Simulation summary

Crystal; Symmetry; Theory; Bulk elastic modulus [GPa]
PdGe2Te4; R-3m; r2SCAN+rVV10; 37
AgGa2Se4; P-42m, No. 111; r2SCAN+rVV10; 43
Ag2NiCr3Se8; R-3m, No. 166; r2SCAN meta-GGA; 74
SrPd3Rh4O12; Im-3, No. 204; r2SCAN meta-GGA; 231